formula & space group & case & functional & remark & ΔE_f [eV] \\
\hline
trigonal N2 Ti1 Zr1 & #164 & Ti_Zr[0], relative to the pure elements, supercell of 32 atoms & r2SCAN-L & doubtful: it includes the strain energy of another functional's geometry & 0.10 \\